crystal; symmetry; theory; remark; ΔH_f [eV atom⁻¹]
NaSrLaF6; P3; r2SCAN+D3(BJ)-ATM; doubtful: it includes the strain energy of another functional's geometry; -4.1
Sr2TcO4; I4/mmm, #139; HSE; doubtful: it includes the strain energy of another functional's geometry; -2.3
ordered CdSe0.375S0.125Te0.5; Pm, #6; LDA; doubtful: it includes the strain energy of another functional's geometry; -0.4
ordered InP0.75As0.25; R3m, #160; HSE; -; -0.3
Rb2RhCo2S4; Fmmm, #69; PET-OMat-S (machine-learned potential); -; -0.7
NaHClBr; Cm, #8; GGA-PBEsol; -; -1.1
K2Ag2GeS4; Fddd, #70; HSE; -; -0.8
MgScNi; P4/mmm, #123; vdW-DF2; doubtful: it includes the strain energy of another functional's geometry; -0.3
Mg2YPd; Cmcm, #63; HSE; doubtful: it includes the strain energy of another functional's geometry; -0.6
Ta3Mo2Fe; P4/mmm, #123; GGA-PBEsol; -; -0.2
Sc2SiSe; R-3m, #166; GGA-PBEsol; -; -1.2
Nb6AlSi2C3; Cmcm, #63; MS0; -; -0.5